Compound & Symmetry & System & Theory & Result \\
\hline
Zn$_{4}$S$_{2}$SeTe & Pm & under biaxial strain of -2.4% in the (001) plane, other dimensions fixed & PET-OMAD-S (machine-learned potential) & elastic strain energy 12.59 meV atom⁻¹; ⟨σ$_{∥}$⟩ (tension positive) -4.000 GPa \\
Ba2CaAu & Pmmn & -2.4% biaxial strain in the (100) plane, other dimensions held & DFT (r2SCAN) & nearest-neighbor distance averaged over all atoms 3.152 Å; d$_{min}$(Ca–first shell) 2.940 Å; maximum distance from Ca to its first-shell neighbors 2.940 Å \\
In$_{3}$Ga$_{4}$N$_{7}$ & R3m & - & DFT (r2SCAN) & elastic tensor component C$_{33}$ 347.6 GPa; elastic tensor component C$_{44}$ 61.98 GPa; Hill-averaged Poisson ratio 0.299; theoretical Vickers hardness (H$_{v}$, empirical model) 11.52 GPa; aggregate compressional wave velocity V$_{P}$ 6.394 km s⁻¹; transverse wave speed c$_{T}$ in a polycrystalline solid 3.423 km s⁻¹ \\
AlTi$_{2}$O$_{5}$ & Cmcm & - & MACE-MPA-0 (machine-learned potential) & cell volume per atom 11.1 Å^3/atom \\